Within r²SCAN, iron substituting for titanium in rutile (TiO$_{2}$) (M$_{tot}$ = 3 μ_B at q = +1, M$_{tot}$ = 4 μ_B at q = 0) (remark: one charge is never the lowest (negative U); the spin is unsure; depends on the cell's size; such barriers missed their lab check, and real ones can be far lower) is found to have a classical electron trapping barrier from configuration-coordinate potential energy curves, defect charge +1 before capture of 0.21 eV.
Within HSE06, beryllium substituting for zirconium in m-ZrO$_{2}$ (total magnetic moment 0 μB for q = 0 and 1 μB for q = -1, metastable configuration at q = -1) (remark: it has rearranged away from the named sites; the same atoms are lower as another defect; one charge is never the lowest (negative U); one vibration describes it poorly; the host also self-traps holes; such barriers missed their lab check, and real ones can be far lower) is found to have a classical barrier to hole trapping by the defect in charge state -1, from configuration-coordinate curves of 0.67 eV.
Within HISS, Na on Ga's site in beta-Ga2O3 (space group C2/m) (on the Ga site with 6 O neighbours at a mean 2.00 Å, net spin 1 μB at charge -1 and 0 μB at charge -2) (remark: the host also self-traps holes; from an extrapolated curve; such barriers missed their lab check, and real ones can be far lower) is found to have a classical barrier to hole trapping by the defect in charge state -2, from configuration-coordinate curves of 0.12 eV.